Computed values

Calculations on orthorhombic Co4SiGe [Pmn2_1] with DFT (PBEsol) yield a DOS near EF (about ±0.4 eV) of 1.081 states/eV per atom, a degree of spin polarisation around EF of -8.24 % and a highest spin moment of any atom of 0.373 μ_B. Calculations on trigonal NbSn4S6Se4 [P3m1] (+2.4% [11-20]/[1-100] shear strain) with rMS-RPBEl yield a DOS near EF (about ±0.4 eV) of 0.170 states/eV per atom.